* Ge4 Hf4 Ni1 (space group C2/m), hafnium-site zirconium (14-fold site), 1 out of 12: optB88-vdW DOS near E<sub>F</sub> (about ±0.4 eV) 0.449 states/eV per atom
* delta-Pd2Al3 (space group P-3m1), Li substituting for Al (11-fold site), 1 in 18: r2SCAN+rVV10 DOS near E<sub>F</sub> (about ±0.4 eV) 0.260 states/eV per atom
* Cu3 In2 Pd1 Zr2 (space group P-4m2), indium-site silver, 1 out of 8: DFT-HSE06 DOS near E<sub>F</sub> (about ±0.4 eV) 0.250 states/eV per atom
* Ge8 Mo1 Ta1 W2 (space group Pm), neutral missing germanium atom (site 5 of 8), 24 atoms/cell: AM05 DOS near E<sub>F</sub> (about ±0.4 eV) 0.364 states/eV per atom
* Ti2SiMoC4 (space group P3m1): DFT-r2SCAN DOS near E<sub>F</sub> (about ±0.4 eV) 0.280 states/eV per atom
* Mo2V2S7Se (space group P3m1): HSE06+D3(BJ) DOS near E<sub>F</sub> (about ±0.4 eV) 0.035 states/eV per atom, spin polarisation near the Fermi level 30.02 %, highest spin magnetic moment among all atomic sites 1.097 Bohr magnetons
* rock-salt CrN, chromium-site silicon, 1 out of 16: DFT-r2SCAN (remark: not the ground state) DOS near E<sub>F</sub> (about ±0.4 eV) 0.202 states/eV per atom, spin polarisation near the Fermi level 45.79 %, highest spin magnetic moment among all atomic sites 2.918 Bohr magnetons
* Mn1 Rh2 Zr1 (space group Fm-3m), neutral manganese antisite on the rhodium site, 32 atoms/cell: DFT-r2SCAN DOS near E<sub>F</sub> (about ±0.4 eV) 0.486 states/eV per atom, spin polarisation near the Fermi level -8.31 %, net spin magnetic moment per cell 41.77 Bohr magnetons, highest spin magnetic moment among all atomic sites 4.197 Bohr magnetons
* Cs4TlBi3 (space group Pmm2): BLYP DOS near E<sub>F</sub> (about ±0.4 eV) 0.469 states/eV per atom
* La5Ag2In (space group I4/mcm): OFR2 DOS near E<sub>F</sub> (about ±0.4 eV) 1.342 states/eV per atom
* S1 Zr1 (space group P4/nmm), zirconium-site lithium, dopant: Li, 6.25%: r2SCAN+SOC DOS near E<sub>F</sub> (about ±0.4 eV) 0.511 states/eV per atom
* CaAl3Ge (space group P1): DFT-HSE06 (remark: doubtful) DOS near E<sub>F</sub> (about ±0.4 eV) 0.346 states/eV per atom
* Ge1 Zr2 (space group P31m): AM05 DOS near E<sub>F</sub> (about ±0.4 eV) 0.790 states/eV per atom
* Heusler Co<sub>2</sub>MnGa (space group Fm-3m): r2SCAN+SOC DOS near E<sub>F</sub> (about ±0.4 eV) 0.787 states/eV per atom, highest spin magnetic moment among all atomic sites 3.035 Bohr magnetons, largest orbital moment magnitude on any atom 0.012 Bohr magnetons [experiment: ordered moment 3 μB (L21, for Mn)]
* Al1 Ba1 Ga2 Zn1 (space group I-4m2), neutral interstitial oxygen atom, 25 atoms/cell: HSEsol DOS near E<sub>F</sub> (about ±0.4 eV) 0.288 states/eV per atom
* Hf6 N7 Zr1 (space group C2/m), neutral zirconium antisite on the hafnium site (site 3 of 3), 42 atoms/cell: DFT-PBEsol (remark: doubtful: it relaxed to a cell whose proportions differ from the given one's by over 8%) DOS near E<sub>F</sub> (about ±0.4 eV) 0.307 states/eV per atom